First-principles data

Compound, Symmetry, System, Functional, Specific surface energy [J m-2]
Tl3In3WO12, R3, (0001) surface, r2SCAN meta-GGA, 0.63